Computed values

An O atom (bonded to 1 In and 2 Ga; 2.79 Å from the defect) at interstitial H (charge -1; as a hydroxyl; nearest metals Ga at 2.3 Å, In at 2.5 Å, Ga at 2.6 Å, In at 2.8 Å and Ga at 2.9 Å) in amorphous In-Ga-Zn oxide (In:Ga:Zn = 1:2:1) was studied in LAK on r2SCAN geometries (remark: such values missed their lab check; a learned potential made the glass; it may ionize in a larger cell; metals trap two of the electrons, and in HSE06 such forms are almost never as stable as charge +1; includes a lasting rearrangement of the glass), where its quadrupole coupling C_Q of ¹⁷O equals 5.18 MHz.
An O atom (bonded to 2 Ga and 1 Zn; 2.85 Å from the defect) at interstitial H (charge -1; as H on metal; nearest metals Ga at 1.9 Å, In at 1.9 Å, Ga at 3.2 Å, Ga at 3.2 Å and Ga at 3.4 Å) in amorphous InGaZnO4 was studied in r2SCAN (remark: such values missed their lab check; a learned potential made the glass; usually not the lowest form at this charge; includes a lasting rearrangement of the glass), where its quadrupole coupling C_Q of ¹⁷O equals 4.51 MHz and its field-gradient asymmetry η equals 0.49.
An O atom (neighbours Ga at 1.85 Å (which has 4 O), In at 2.09 Å (4 O), In at 2.11 Å (3 O); 3.23 Å from the defect) at an O vacancy holding one H (charge -1; as H on metal; the missing O was bonded to 3 In; nearest metals In at 2.1 Å, In at 2.1 Å, In at 3.1 Å, In at 3.6 Å and Ga at 3.7 Å) in amorphous 10:1:1 indium-gallium-zinc oxide was studied in LAK on r2SCAN geometries (remark: such values missed their lab check; a learned potential made the glass; it may ionize in a larger cell; metals trap two of the electrons, and in HSE06 such forms are almost never as stable as charge +1; includes a lasting rearrangement of the glass), where its quadrupole coupling C_Q of ¹⁷O equals 5.76 MHz and its field-gradient asymmetry η equals 0.61.
An O atom (bonded to 2 In and 2 Zn; 2.72 Å from the defect) at interstitial H (charge -1; as H on metal; nearest metals In at 1.8 Å, In at 2.0 Å, In at 2.8 Å, In at 3.0 Å and In at 3.4 Å) in amorphous 3:1:2 indium-gallium-zinc oxide was studied in LAK on r2SCAN geometries (remark: such values missed their lab check; a learned potential made the glass; usually not the lowest form at this charge; includes a lasting rearrangement of the glass), where its quadrupole coupling C_Q of ¹⁷O equals 1.47 MHz.
Within r2SCAN, an O atom (bonded to 2 In and 2 Zn at 1.96 to 2.25 Å) in amorphous 2:1:2 indium-gallium-zinc oxide (defect-free quenched configuration #1) (remark: such values missed their lab check; a learned potential made the glass) is found to have a quadrupole coupling C_Q of ¹⁷O of -2.80 MHz and a field-gradient asymmetry η of 0.47.
Within HSE06 on r2SCAN geometries, an O atom (bonded to 2 In and 2 Zn at 1.97 to 2.17 Å) in amorphous 2:1:1 indium-gallium-zinc oxide (defect-free quenched configuration #7) (remark: such values missed their lab check; a learned potential made the glass) is found to have a quadrupole coupling C_Q of ¹⁷O of -2.11 MHz.
Within r2SCAN, an O atom (bonded to 3 Zn; to 1 In and 3 Zn without the defect; 1.82 Å from the defect) at interstitial H (charge -1; as a hydroxyl; nearest metals Zn at 2.6 Å, In at 2.7 Å, In at 2.8 Å, Zn at 2.9 Å and Zn at 2.9 Å) in amorphous indium-zinc oxide (1:3 In:Zn) (remark: such values missed their lab check; a learned potential made the glass; it may ionize in a larger cell; metals trap two of the electrons, and in HSE06 such forms are almost never as stable as charge +1) is found to have a quadrupole coupling C_Q of ¹⁷O of 2.39 MHz and a field-gradient asymmetry η of 0.17.
An O atom (bonded to 2 In and 2 Zn at 1.98 to 2.23 Å) in amorphous In-Ga-Zn oxide (In:Ga:Zn = 4:2:3) (defect-free, quenched sample 5) was studied in LAK on r2SCAN geometries (remark: such values missed their lab check; a learned potential made the glass; the sign means little, as η is near 1), where its quadrupole coupling C_Q of ¹⁷O equals -2.00 MHz.
An O atom (bonded to 1 Ga and 3 Zn; 2.92 Å from the defect) at an O vacancy (charge 0; the missing O was bonded to 2 Ga and 1 Zn; nearest metals Ga at 1.6 Å, Ga at 1.6 Å, Zn at 2.9 Å, Zn at 3.4 Å and Zn at 3.4 Å) in amorphous gallium-zinc oxide (1:2 Ga:Zn) was studied in HSE06 on r2SCAN geometries (remark: such values missed their lab check; a learned potential made the glass; includes a lasting rearrangement of the glass), where its quadrupole coupling C_Q of ¹⁷O equals 2.55 MHz.
An O atom (neighbours In at 2.00 Å (which has 5 O), In at 2.03 Å (5 O), In at 2.24 Å (6 O), In at 2.62 Å (6 O); 2.72 Å from the defect) at an O vacancy holding one H (charge +1; as H on metal; the missing O was bonded to 3 In; nearest metals In at 2.0 Å, In at 2.1 Å, In at 2.2 Å, In at 3.7 Å and In at 3.7 Å) in amorphous indium-gallium oxide (3:1 In:Ga) was studied in HSE06 on r2SCAN geometries (remark: such values missed their lab check; a learned potential made the glass), where its quadrupole coupling C_Q of ¹⁷O equals 4.38 MHz and its field-gradient asymmetry η equals 0.18.
Within r2SCAN, an O atom (bonded to 1 In, 1 Ga and 2 Zn; 2.58 Å from the defect) at interstitial H (charge -1; as H on metal; nearest metals Zn at 1.8 Å, In at 1.9 Å, Ga at 2.7 Å, In at 3.2 Å and Ga at 3.2 Å) in amorphous 1:3:2 indium-gallium-zinc oxide (remark: such values missed their lab check; a learned potential made the glass; usually not the lowest form at this charge) is found to have a quadrupole coupling C_Q of ¹⁷O of 1.41 MHz and a field-gradient asymmetry η of 0.48.
Within r2SCAN with semicore states, an O atom (bonded to 2 Ga and 2 Zn at 1.89 to 2.15 Å) in amorphous 1:3:6 indium-gallium-zinc oxide (defect-free quenched configuration #2) (remark: such values missed their lab check; a learned potential made the glass) is found to have a quadrupole coupling C_Q of ¹⁷O of 2.85 MHz.
An O atom (bonded to 3 Ga; 2.82 Å from the defect) at interstitial H (charge -1; as H on metal; nearest metals Zn at 1.6 Å, Ga at 2.2 Å, Ga at 2.4 Å, Ga at 2.9 Å and Ga at 3.0 Å) in amorphous gallium-zinc oxide (1:1 Ga:Zn) was studied in LAK on r2SCAN geometries (remark: such values missed their lab check; a learned potential made the glass; usually not the lowest form at this charge), where its quadrupole coupling C_Q of ¹⁷O equals 6.12 MHz.
An O atom (bonded to 3 In; 2.70 Å from the defect) at an O vacancy holding two H (charge 0; as two H on metals; the missing O was bonded to 3 In and 1 Zn; nearest metals In at 2.1 Å, Zn at 2.3 Å, In at 2.5 Å, In at 2.6 Å and Zn at 3.4 Å) in amorphous 1:1:2 indium-gallium-zinc oxide was studied in HSE06 on r2SCAN geometries (remark: such values missed their lab check; a learned potential made the glass; includes a lasting rearrangement of the glass), where its quadrupole coupling C_Q of ¹⁷O equals 2.52 MHz.
Within LAK on r2SCAN geometries, an O atom (bonded to 1 In and 3 Zn; 3.26 Å from the defect) at an O vacancy (charge 0; the missing O was bonded to 1 In and 3 Zn; nearest metals In at 1.5 Å, Zn at 1.5 Å, Zn at 2.4 Å, Zn at 2.9 Å and In at 3.5 Å) in amorphous 5:1:6 indium-gallium-zinc oxide (remark: such values missed their lab check; a learned potential made the glass; it may ionize in a larger cell) is found to have a quadrupole coupling C_Q of ¹⁷O of 2.30 MHz.
Within r2SCAN, an O atom (bonded to 3 Ga; 3.20 Å from the defect) at interstitial H (charge -1; as a hydroxyl; nearest metals Ga at 2.4 Å, Ga at 2.7 Å, In at 2.7 Å, Ga at 2.9 Å and Ga at 3.6 Å) in amorphous In-Ga oxide (In:Ga = 1:5) (remark: such values missed their lab check; a learned potential made the glass; metals trap two of the electrons, and in HSE06 such forms are almost never as stable as charge +1; includes a lasting rearrangement of the glass) is found to have a quadrupole coupling C_Q of ¹⁷O of 5.17 MHz and a field-gradient asymmetry η of 0.68.